Simulation summary

| Crystal | Space group | Case | measured | Theory | Remark | Result |
|---|---|---|---|---|---|---|
| ordered Mg0.25Zn0.75O | Cm | (010) surface, d_slab = 6.5 Å | - | RPBE | doubtful: it includes the strain energy of another functional's geometry | surface energy per unit area 1.1 J/m^2 |
| vanadium cobalt nickel silicide (VCoNiSi3) | R3m | - | - | DFT-LDA | - | D(E) averaged from about 0.4 eV below to about 0.4 eV above EF 0.568 states/eV per atom |
| Ce-Sn compound CeSn3 | Pm-3m | - | - | GGA-PBEsol | - | D(E) averaged from about 0.2 eV below to about 0.2 eV above EF 1.482 states/eV per atom |
| Mo | Im-3m | - | shear modulus = 119.64 GPa (polycrystal, 298 K), Young's modulus = 324 GPa (wire), C11 = 460 GPa (bcc, single crystal, 298 K), C12 = 176 GPa (single crystal, 293 K, ultrasonic), C44 = 110 GPa (bcc) | optB88-vdW | - | D(E) averaged from about 0.4 eV below to about 0.4 eV above EF 0.667 states/eV per atom; VRH shear modulus G 114.5 GPa; E_VRH 299.9 GPa; elastic stiffness coefficient c11 459.1 GPa; elastic stiffness coefficient c12 164.2 GPa; elastic stiffness coefficient c44 96.62 GPa |
| Mo2STe3 | P3m1 | Fe substituting for Mo (next to 3 S and 3 Te), 12.5% Fe | - | rev-vdW-DF2 | doubtful: the moment doesn't fit the electron count, so bands are partly filled on this k-mesh | net magnetic moment of the simulation cell (spin only) 2.126 μB; highest spin moment of any atom 1.982 μB |
| Cu3Al | Pmmn | - | - | r²SCAN | - | average volume per atom 12 A^3/atom |
| Hf2ZrC2N | C2/m | - | - | vdW-DF-C09 | doubtful: it includes the strain energy of another functional's geometry | enthalpy of mixing ΔH_mix from the C2/m end members Hf2ZrN3 and Hf2ZrC3 -55.96 meV per atom |
| ordered Hf0.5Ti0.5O2 | I-4m2 | (100) surface, d_slab = 7.8 Å | Hf0.5Ti0.5O2 (orthorhombic, Pbcn): optical gap = 3.42 eV (nanostructure, nanocrystalline sputtered film, allowed indirect transition, optical transmission) | HSE03 | - | calculated bandgap energy 4.2 eV |
| C1 Cr1 Hf1 N1 | Cm | - | - | GGA-PBE | - | highest spin moment of any atom 1.964 μB |
| silver chloride (AgCl) | P63mc | - | AgCl (Fm-3m): density = 5.56 g/cm³ (single crystal, 293 K) | GGA-PBEsol | - | a-axis lattice constant 4.200 Å; c 6.685 Å; crystal density 4.660 g cm⁻³; nearest-neighbor distance averaged over all atoms 2.545 Å; closest atom–atom distance 2.545 Å |
| ilmenite-type ZnSnO3 | R-3 | (0001) surface, d_slab = 9.4 Å | - | PBE+D3 | - | ionization potential (IP) 6.8 eV |
| Co2B | I4/mcm | (101) surface, 6.4 Å film | - | PET-OMat-S (machine-learned potential) | - | surface energy per unit area 2.7 J/m^2 |